Calculated properties

compound  symmetry  theory  result
SnMnMgLaO6  Pc, No. 7  r2SCAN+U and HSE06  C11 273 GPa; C12 129 GPa; C13 106 GPa; C22 282 GPa; C23 93.8 GPa; C33 167 GPa
Zn(OH)2 (zinc hydroxide)  P212121, No. 19  r²SCAN  C11 58.0 GPa; C12 30.4 GPa; C13 34.0 GPa; C22 77.8 GPa; C23 42.1 GPa; C33 53.8 GPa
CaGeN2  I-42d  r²SCAN  C11 312 GPa; C12 75.1 GPa; C13 95.6 GPa; C33 114 GPa; C44 90.0 GPa; C66 14.6 GPa
ferroelectric cesium dihydrogen arsenate  -  r²SCAN  C11 30.7 GPa; C12 26.5 GPa; C13 13.3 GPa; C22 31.6 GPa; C23 13.4 GPa; C33 42.9 GPa